monoclinic Cu2GeTe2S (Cc), temperature: 300, grain: 20 by Boltzmann equation in r2SCAN+rVV10 (remark: without scattering by electrons) → orientation-averaged phonon thermal conductivity at 300 K from r²SCAN Boltzmann transport calculations 3.39 W m-1 K-1, smallest eigenvalue of the κL tensor at 300 K (r2SCAN-BTE) 2.52 W m-1 K-1, ratio of maximum to minimum directional lattice thermal conductivity at 300 K from the Boltzmann transport equation with the r2SCAN functional 1.66, direction-averaged lattice thermal conductivity κL for 20 nm grains at 300 K from dispersion-corrected r2SCAN 1.2 W m-1 K-1
triclinic Cu2ZnSiSe3S (P1), temperature: 300 by Boltzmann equation in r2SCAN → orientation-averaged phonon thermal conductivity at 300 K from r²SCAN Boltzmann transport calculations 4.58 W m-1 K-1, smallest eigenvalue of the κL tensor at 300 K (r2SCAN-BTE) 4.32 W m-1 K-1, ratio of maximum to minimum directional lattice thermal conductivity at 300 K from the Boltzmann transport equation with the r2SCAN functional 1.10, average phonon broadening relative to mode frequency at 300 K from the BTE with the r2SCAN functional 2.46 %, off-diagonal fraction κOD/κL at 300 K (BTE, r2SCAN) 2.18 %
orthorhombic In5SnSb3Te (C222_1), temperature: 300 by Boltzmann equation in r2SCAN+rVV10 → orientation-averaged phonon thermal conductivity at 300 K from r²SCAN Boltzmann transport calculations 5.07 W m-1 K-1, κ_lat along the lowest-conductivity axis (T = 300 K, r2SCAN+rVV10) 4.37 W m-1 K-1, κL,max/κL,min (r2SCAN+vdW, 300 K) 1.28, r2SCAN+vdW average phonon linewidth-to-frequency ratio at 300 K 1.4 %
CuHg2AlTe4 (I-4), temperature: 300 by Boltzmann equation in r2SCAN+rVV10 → orientation-averaged phonon thermal conductivity at 300 K from r²SCAN Boltzmann transport calculations 1.14 W m-1 K-1, smallest eigenvalue of the κL tensor at 300 K (r2SCAN-BTE) 1.10 W m-1 K-1, ratio of maximum to minimum directional lattice thermal conductivity at 300 K from the Boltzmann transport equation with the r2SCAN functional 1.09, average phonon broadening relative to mode frequency at 300 K from the BTE with the r2SCAN functional 4.27 %, off-diagonal fraction κOD/κL at 300 K (BTE, r2SCAN) 6.07 %
BiSc3S6 (Fdd2), temperature: 300 by Boltzmann equation in r2SCAN+rVV10 → orientation-averaged phonon thermal conductivity at 300 K from r²SCAN Boltzmann transport calculations 2.33 W m-1 K-1, smallest eigenvalue of the κL tensor at 300 K (r2SCAN-BTE) 2.08 W m-1 K-1, ratio of maximum to minimum directional lattice thermal conductivity at 300 K from the Boltzmann transport equation with the r2SCAN functional 1.19, r2SCAN+vdW average phonon linewidth-to-frequency ratio at 300 K 2.2 %, relative coherence contribution to the lattice thermal conductivity at 300 K (dispersion-corrected r2SCAN) 11.4 %
monoclinic CuGaSeS (Cc), temperature: 300 by Boltzmann equation in r2SCAN → orientation-averaged phonon thermal conductivity at 300 K from r²SCAN Boltzmann transport calculations 7.59 W m-1 K-1, smallest eigenvalue of the κL tensor at 300 K (r2SCAN-BTE) 6.66 W m-1 K-1, ratio of maximum to minimum directional lattice thermal conductivity at 300 K from the Boltzmann transport equation with the r2SCAN functional 1.31, average phonon broadening relative to mode frequency at 300 K from the BTE with the r2SCAN functional 2.10 %, off-diagonal fraction κOD/κL at 300 K (BTE, r2SCAN) 1.32 %
monoclinic Mg2NbN3 (P2_1/c), temperature: 300 by Boltzmann equation in r2SCAN → orientation-averaged phonon thermal conductivity at 300 K from r²SCAN Boltzmann transport calculations 5.61 W m-1 K-1, average phonon broadening relative to mode frequency at 300 K from the BTE with the r2SCAN functional 2.27 %
orthorhombic MgGa2SiN4 (Pmn2_1), temperature: 300, grain: 20 by Boltzmann equation in r2SCAN+rVV10 → orientation-averaged phonon thermal conductivity at 300 K from r²SCAN Boltzmann transport calculations 76.51 W m-1 K-1, smallest eigenvalue of the κL tensor at 300 K (r2SCAN-BTE) 70.86 W m-1 K-1, ratio of maximum to minimum directional lattice thermal conductivity at 300 K from the Boltzmann transport equation with the r2SCAN functional 1.14, average phonon broadening relative to mode frequency at 300 K from the BTE with the r2SCAN functional 0.40 %, off-diagonal fraction κOD/κL at 300 K (BTE, r2SCAN) 0.23 %, direction-averaged lattice thermal conductivity κL for 20 nm grains at 300 K from dispersion-corrected r2SCAN 8.7 W m-1 K-1
tetragonal Cu2ZnSiTe4 (I-4), temperature: 300 by Boltzmann equation in r2SCAN+rVV10 → orientation-averaged phonon thermal conductivity at 300 K from r²SCAN Boltzmann transport calculations 8.70 W m-1 K-1, smallest eigenvalue of the κL tensor at 300 K (r2SCAN-BTE) 8.46 W m-1 K-1, ratio of maximum to minimum directional lattice thermal conductivity at 300 K from the Boltzmann transport equation with the r2SCAN functional 1.04, average phonon broadening relative to mode frequency at 300 K from the BTE with the r2SCAN functional 1.08 %, off-diagonal fraction κOD/κL at 300 K (BTE, r2SCAN) 0.94 %
triclinic Zn6VO4(PO4)3 (P1), temperature: 300 by Boltzmann equation in r2SCAN → orientation-averaged phonon thermal conductivity at 300 K from r²SCAN Boltzmann transport calculations 0.97 W m-1 K-1, κ_lat along the lowest-conductivity axis (T = 300 K, r²SCAN) 0.76 W m-1 K-1, ratio of maximum to minimum directional lattice thermal conductivity at 300 K from the Boltzmann transport equation with the r2SCAN functional 1.61, average phonon broadening relative to mode frequency at 300 K from the BTE with the r2SCAN functional 7.55 %, off-diagonal fraction κOD/κL at 300 K (BTE, r2SCAN) 50.62 %
spinel ZnFe2O4 (Fd-3m), temperature: 300 by Boltzmann equation in r2SCAN (remark: without scattering by spins) → orientation-averaged phonon thermal conductivity at 300 K from r²SCAN Boltzmann transport calculations 15.03 W m-1 K-1, smallest eigenvalue of the κL tensor at 300 K (r2SCAN-BTE) 15.03 W m-1 K-1, ratio of maximum to minimum directional lattice thermal conductivity at 300 K from the Boltzmann transport equation with the r2SCAN functional 1.00 [expt.: thermal conductivity = 0.0406 W/(cm K), or 4.06 W/(m K) (ceramic, 293 K, sintered at 1300 C)]
triclinic Hf3SnO8 (P-1), temperature: 300 by Boltzmann equation in r2SCAN → orientation-averaged phonon thermal conductivity at 300 K from r²SCAN Boltzmann transport calculations 6.13 W m-1 K-1, κ_lat along the lowest-conductivity axis (T = 300 K, r²SCAN) 5.40 W m-1 K-1, κL,max/κL,min (r2SCAN, 300 K) 1.24, mode-averaged phonon linewidth normalized by frequency at 300 K with the r2SCAN meta-GGA 2.0 %, off-diagonal fraction κOD/κL at 300 K (BTE, r2SCAN) 10.00 %
monoclinic ZnIn2GeN4 (Pc), temperature: 300 by Boltzmann equation in r2SCAN → orientation-averaged phonon thermal conductivity at 300 K from r²SCAN Boltzmann transport calculations 36.53 W m-1 K-1, smallest eigenvalue of the κL tensor at 300 K (r2SCAN-BTE) 32.75 W m-1 K-1, ratio of maximum to minimum directional lattice thermal conductivity at 300 K from the Boltzmann transport equation with the r2SCAN functional 1.22, average phonon broadening relative to mode frequency at 300 K from the BTE with the r2SCAN functional 0.42 %, off-diagonal fraction κOD/κL at 300 K (BTE, r2SCAN) 0.31 %
orthorhombic BeSiN2 (Pna21), temperature: 300 by Boltzmann equation in r2SCAN → orientation-averaged phonon thermal conductivity at 300 K from r²SCAN Boltzmann transport calculations 144.44 W m-1 K-1, κ_lat along the lowest-conductivity axis (T = 300 K, r²SCAN) 140.2 W m-1 K-1, ratio of maximum to minimum directional lattice thermal conductivity at 300 K from the Boltzmann transport equation with the r2SCAN functional 1.06, average phonon broadening relative to mode frequency at 300 K from the BTE with the r2SCAN functional 0.16 %, off-diagonal fraction κOD/κL at 300 K (BTE, r2SCAN) 0.18 %
CuGaTeSe (I212121), temperature: 300 by Boltzmann equation in r2SCAN → orientation-averaged phonon thermal conductivity at 300 K from r²SCAN Boltzmann transport calculations 6.62 W m-1 K-1, smallest eigenvalue of the κL tensor at 300 K (r2SCAN-BTE) 6.40 W m-1 K-1, ratio of maximum to minimum directional lattice thermal conductivity at 300 K from the Boltzmann transport equation with the r2SCAN functional 1.09, mode-averaged phonon linewidth normalized by frequency at 300 K with the r2SCAN meta-GGA 1.7 %
La3YO6 (Ia-3), temperature: 300, grain: 20 by Boltzmann equation in r2SCAN → orientation-averaged phonon thermal conductivity at 300 K from r²SCAN Boltzmann transport calculations 6.47 W m-1 K-1, smallest eigenvalue of the κL tensor at 300 K (r2SCAN-BTE) 6.47 W m-1 K-1, ratio of maximum to minimum directional lattice thermal conductivity at 300 K from the Boltzmann transport equation with the r2SCAN functional 1.00, average phonon broadening relative to mode frequency at 300 K from the BTE with the r2SCAN functional 2.12 %, off-diagonal fraction κOD/κL at 300 K (BTE, r2SCAN) 9.24 %, r2SCAN orientationally averaged lattice thermal conductivity κ_lat for 20 nm grains at 300 K 2.17 W m-1 K-1
chalcopyrite CuGaSe2 (I-42d), temperature: 300 by Boltzmann equation in r2SCAN+rVV10 → orientation-averaged phonon thermal conductivity at 300 K from r²SCAN Boltzmann transport calculations 9.28 W m-1 K-1, smallest eigenvalue of the κL tensor at 300 K (r2SCAN-BTE) 9.08 W m-1 K-1, ratio of maximum to minimum directional lattice thermal conductivity at 300 K from the Boltzmann transport equation with the r2SCAN functional 1.07, r2SCAN+vdW average phonon linewidth-to-frequency ratio at 300 K 1.7 %
monoclinic Bi3InTe6 (Cm), temperature: 300 by Boltzmann equation in r2SCAN+rVV10 → orientation-averaged phonon thermal conductivity at 300 K from r²SCAN Boltzmann transport calculations 0.78 W m-1 K-1, r2SCAN+vdW average phonon linewidth-to-frequency ratio at 300 K 4.5 %, off-diagonal fraction κOD/κL at 300 K (BTE, r2SCAN) 17.76 %
trigonal Bi2In2Se5 (P3m1), temperature: 300, grain: 20 by Boltzmann equation in r2SCAN+rVV10 → orientation-averaged phonon thermal conductivity at 300 K from r²SCAN Boltzmann transport calculations 3.16 W m-1 K-1, smallest eigenvalue of the κL tensor at 300 K (r2SCAN-BTE) 0.53 W m-1 K-1, ratio of maximum to minimum directional lattice thermal conductivity at 300 K from the Boltzmann transport equation with the r2SCAN functional 8.52, average phonon broadening relative to mode frequency at 300 K from the BTE with the r2SCAN functional 2.24 %, off-diagonal fraction κOD/κL at 300 K (BTE, r2SCAN) 3.21 %, direction-averaged lattice thermal conductivity κL for 20 nm grains at 300 K from dispersion-corrected r2SCAN 1.249 W m-1 K-1
tetragonal AgZn2InS4 (I-4), temperature: 300 by Boltzmann equation in r2SCAN → orientation-averaged phonon thermal conductivity at 300 K from r²SCAN Boltzmann transport calculations 4.03 W m-1 K-1, smallest eigenvalue of the κL tensor at 300 K (r2SCAN-BTE) 3.54 W m-1 K-1, ratio of maximum to minimum directional lattice thermal conductivity at 300 K from the Boltzmann transport equation with the r2SCAN functional 1.20, average phonon broadening relative to mode frequency at 300 K from the BTE with the r2SCAN functional 1.50 %, off-diagonal fraction κOD/κL at 300 K (BTE, r2SCAN) 2.25 %
Ca5Ga2As6 (Pbam), temperature: 300, grain: 30 by Boltzmann equation in r2SCAN+rVV10 → orientation-averaged phonon thermal conductivity at 300 K from r²SCAN Boltzmann transport calculations 2.86 W m-1 K-1, smallest eigenvalue of the κL tensor at 300 K (r2SCAN-BTE) 2.19 W m-1 K-1, ratio of maximum to minimum directional lattice thermal conductivity at 300 K from the Boltzmann transport equation with the r2SCAN functional 1.88, average phonon broadening relative to mode frequency at 300 K from the BTE with the r2SCAN functional 1.43 %, off-diagonal fraction κOD/κL at 300 K (BTE, r2SCAN) 10.03 %, direction-averaged κL (r2SCAN, phonon BTE, 300 K, grain size 30 nm) 1.64 W m-1 K-1
chalcopyrite silver aluminum telluride, temperature: 300 by Boltzmann equation in r2SCAN → orientation-averaged phonon thermal conductivity at 300 K from r²SCAN Boltzmann transport calculations 1.64 W m-1 K-1, smallest eigenvalue of the κL tensor at 300 K (r2SCAN-BTE) 1.58 W m-1 K-1, ratio of maximum to minimum directional lattice thermal conductivity at 300 K from the Boltzmann transport equation with the r2SCAN functional 1.06, average phonon broadening relative to mode frequency at 300 K from the BTE with the r2SCAN functional 2.50 %, off-diagonal fraction κOD/κL at 300 K (BTE, r2SCAN) 5.00 %
tetragonal CuBe2GaS4 (I-4), temperature: 300 by Boltzmann equation in r2SCAN → orientation-averaged phonon thermal conductivity at 300 K from r²SCAN Boltzmann transport calculations 16.21 W m-1 K-1, κ_lat along the lowest-conductivity axis (T = 300 K, r²SCAN) 16.19 W m-1 K-1, κL,max/κL,min (r2SCAN, 300 K) 1, mode-averaged phonon linewidth normalized by frequency at 300 K with the r2SCAN meta-GGA 0.9 %, off-diagonal fraction κOD/κL at 300 K (BTE, r2SCAN) 0.58 %
triclinic Cu2ZnGeTeS3 (P1), temperature: 300 by Boltzmann equation in r2SCAN+rVV10 → orientation-averaged phonon thermal conductivity at 300 K from r²SCAN Boltzmann transport calculations 6.99 W m-1 K-1, smallest eigenvalue of the κL tensor at 300 K (r2SCAN-BTE) 6.71 W m-1 K-1, ratio of maximum to minimum directional lattice thermal conductivity at 300 K from the Boltzmann transport equation with the r2SCAN functional 1.09, average phonon broadening relative to mode frequency at 300 K from the BTE with the r2SCAN functional 2.30 %, off-diagonal fraction κOD/κL at 300 K (BTE, r2SCAN) 1.47 %
monoclinic Cd2ScSbO6 (P2_1/c), temperature: 300 by Boltzmann equation in r2SCAN → orientation-averaged phonon thermal conductivity at 300 K from r²SCAN Boltzmann transport calculations 3.96 W m-1 K-1, κ_lat along the lowest-conductivity axis (T = 300 K, r²SCAN) 3.74 W m-1 K-1, ratio of maximum to minimum directional lattice thermal conductivity at 300 K from the Boltzmann transport equation with the r2SCAN functional 1.17, average phonon broadening relative to mode frequency at 300 K from the BTE with the r2SCAN functional 2.88 %, off-diagonal fraction κOD/κL at 300 K (BTE, r2SCAN) 11.20 %
tetragonal CuInSiTe4 (I-4), temperature: 300 by Boltzmann equation in r2SCAN+rVV10 → orientation-averaged phonon thermal conductivity at 300 K from r²SCAN Boltzmann transport calculations 3.98 W m-1 K-1, smallest eigenvalue of the κL tensor at 300 K (r2SCAN-BTE) 2.84 W m-1 K-1, ratio of maximum to minimum directional lattice thermal conductivity at 300 K from the Boltzmann transport equation with the r2SCAN functional 1.61, r2SCAN+vdW average phonon linewidth-to-frequency ratio at 300 K 1.3 %
Zn2TeSe (P-4m2), temperature: 300, grain: 1 by Boltzmann equation in r2SCAN+rVV10 → orientation-averaged phonon thermal conductivity at 300 K from r²SCAN Boltzmann transport calculations 13.11 W m-1 K-1, smallest eigenvalue of the κL tensor at 300 K (r2SCAN-BTE) 12.40 W m-1 K-1, ratio of maximum to minimum directional lattice thermal conductivity at 300 K from the Boltzmann transport equation with the r2SCAN functional 1.09, average phonon broadening relative to mode frequency at 300 K from the BTE with the r2SCAN functional 1.12 %, off-diagonal fraction κOD/κL at 300 K (BTE, r2SCAN) 0.44 %, direction-averaged κL (r2SCAN, phonon BTE, 300 K, grain size 1 nm) 0.475 W m-1 K-1
tetragonal MnCo5Ga4 (P4/mmm), temperature: 300 by Boltzmann equation in r2SCAN (remark: without scattering by electrons or spins; metallic, and in good metals electrons carry most of the heat; the lattice part leaves out scattering by electrons, so may be too high) → orientation-averaged phonon thermal conductivity at 300 K from r²SCAN Boltzmann transport calculations 17.64 W m-1 K-1, smallest eigenvalue of the κL tensor at 300 K (r2SCAN-BTE) 14.20 W m-1 K-1, ratio of maximum to minimum directional lattice thermal conductivity at 300 K from the Boltzmann transport equation with the r2SCAN functional 1.36
AgZnInTe3 (C222), temperature: 300 by Boltzmann equation in r2SCAN → orientation-averaged phonon thermal conductivity at 300 K from r²SCAN Boltzmann transport calculations 2.16 W m-1 K-1, smallest eigenvalue of the κL tensor at 300 K (r2SCAN-BTE) 1.84 W m-1 K-1, ratio of maximum to minimum directional lattice thermal conductivity at 300 K from the Boltzmann transport equation with the r2SCAN functional 1.27, average phonon broadening relative to mode frequency at 300 K from the BTE with the r2SCAN functional 2.58 %, off-diagonal fraction κOD/κL at 300 K (BTE, r2SCAN) 4.99 %
orthorhombic ordered Mg0.6Hg0.4Se (Imm2), temperature: 300 by Boltzmann equation in r2SCAN → orientation-averaged phonon thermal conductivity at 300 K from r²SCAN Boltzmann transport calculations 1.35 W m-1 K-1, κ_lat along the lowest-conductivity axis (T = 300 K, r²SCAN) 0.96 W m-1 K-1, ratio of maximum to minimum directional lattice thermal conductivity at 300 K from the Boltzmann transport equation with the r2SCAN functional 2.13, average phonon broadening relative to mode frequency at 300 K from the BTE with the r2SCAN functional 3.60 %, off-diagonal fraction κOD/κL at 300 K (BTE, r2SCAN) 9.26 %
CuHg2AlS4 (I-42m), temperature: 300 by Boltzmann equation in r2SCAN+rVV10 → orientation-averaged phonon thermal conductivity at 300 K from r²SCAN Boltzmann transport calculations 0.86 W m-1 K-1, smallest eigenvalue of the κL tensor at 300 K (r2SCAN-BTE) 0.52 W m-1 K-1, ratio of maximum to minimum directional lattice thermal conductivity at 300 K from the Boltzmann transport equation with the r2SCAN functional 1.96, r2SCAN+vdW average phonon linewidth-to-frequency ratio at 300 K 5.9 %, relative coherence contribution to the lattice thermal conductivity at 300 K (dispersion-corrected r2SCAN) 16.78 %
tetragonal Cd2SiS4 (I-4), temperature: 300 by Boltzmann equation in r2SCAN+rVV10 → orientation-averaged phonon thermal conductivity at 300 K from r²SCAN Boltzmann transport calculations 4.72 W m-1 K-1, smallest eigenvalue of the κL tensor at 300 K (r2SCAN-BTE) 3.73 W m-1 K-1, ratio of maximum to minimum directional lattice thermal conductivity at 300 K from the Boltzmann transport equation with the r2SCAN functional 1.39, average phonon broadening relative to mode frequency at 300 K from the BTE with the r2SCAN functional 1.87 %, off-diagonal fraction κOD/κL at 300 K (BTE, r2SCAN) 1.55 %